First-principles data

crystal	space group	case	expt.	method	remark	result
KHO	No. 36	-	KHO (α, P21/m): density 2.12 g/cm³ (298 K)	r2SCAN	-	crystal density 2.286 g cm⁻³; mean NN distance 1.538 angstrom; length of lattice vector a 3.923 angstrom; unit cell dimension b 10.48 angstrom; unit-cell edge length c 3.966 angstrom; avg. NN distance at the K site (11 neighbors) 2.837 angstrom
GaCu2BSe4	No. 82	-	-	r2SCAN	-	min. optical phonon freq. at Γ (imag. as negative) 68.32 cm⁻¹
Ru5Mo	No. 189	-	-	r2SCAN	-	mean atomic volume 13.8 Å³/atom
Zn2CdTe3	No. 157	-	-	r2SCAN+D3(BJ)	-	mean atomic volume 30.1 Å³/atom
ordered Ga0.25Al0.75N	No. 115	under biaxial strain of +2% in the (100) plane	-	PET-OMat-S (machine-learned potential)	-	mean atomic volume 11.3 Å³/atom
Al2LaCaSi2	No. 164	-	-	PET-OMAD-S (machine-learned potential)	without LO-TO splitting	highest optical phonon frequency at Γ 424 cm⁻¹
InB3Sb4	No. 160	pressure: 10 GPa	-	LDA	-	mean atomic volume 18.6 Å³/atom
Al3Cu2NiHfY2	No. 38	-	-	r2SCAN	-	calculated VBM–CBM gap 0.00 eV